{"compound": "amorphous indium-zinc oxide (1:1 In:Zn)", "system": "O atom (of a hydroxyl; neighbours In at 2.16 Å (which has 6 O), In at 2.22 Å (5 O); H at 0.978 Å; 0.98 Å from the defect) at interstitial H (charge -1; as a hydroxyl; nearest metals Zn at 2.5 Å, In at 2.6 Å, In at 2.8 Å, Zn at 2.8 Å and In at 3.5 Å)", "method": "LAK ΔSCF on r2SCAN geometries", "remark": "a learned potential made the glass; it may ionize in a larger cell; metals trap two of the electrons, and in HSE06 such forms are almost never as stable as charge +1; includes a lasting rearrangement of the glass; without the cell's charged background, about 0.2 eV higher per unit of positive charge", "O 1s binding energy relative to the average for oxygen in the defect-free film [eV]": 1.29}
{"compound": "a-HfO2-coated a-Al2O3", "system": "O atom (bonded to 3 Al at 1.76 to 1.79 Å; 4.6 Å from the defect's centre; 3.4 Å into the amorphous Al2O3 from the interface) at an O vacancy (charge 0; 5.1 Å into the amorphous Al2O3 from the interface) in a stack", "method": "HSE06 ΔSCF", "remark": "atoms' shifts narrowly missed their lab check; one small model of the interface", "O 1s chemical shift from the average binding energy in the bulk-like region of the amorphous Al2O3 in the absence of the defect [eV]": -0.18}
{"compound": "amorphous In-Zn oxide (In:Zn = 1:5)", "system": "O atom (of a hydroxyl; neighbours Zn at 2.01 Å (which has 4 O), Zn at 2.14 Å (4 O), In at 2.49 Å (6 O); H at 0.976 Å; 0.98 Å from the defect) at interstitial H (charge +1; as a hydroxyl; nearest metals Zn at 2.4 Å, Zn at 2.4 Å, Zn at 2.6 Å, Zn at 2.6 Å and In at 2.7 Å)", "method": "LAK ΔSCF on r2SCAN geometries", "remark": "a learned potential made the glass; without the cell's charged background, about 0.2 eV higher per unit of positive charge", "O 1s binding energy relative to the average for oxygen in the defect-free film [eV]": 2.08}
{"compound": "a-ZrO2-coated a-SiO2", "system": "O atom (bonded to 1 Si at 1.60 Å and 1 Zr at 2.00 Å with an angle of 102°; 2.3 Å from the defect's centre; 1.4 Å into the amorphous SiO2 from the interface) at interstitial H (charge -1; 2.5 Å into the amorphous SiO2 from the interface) in a stack", "method": "r2SCAN ΔSCF on HSE06 geometries", "remark": "atoms' shifts narrowly missed their lab check; one small model of the interface", "O 1s core-level shift relative to the same atom in the defect-free structure [eV]": -0.27}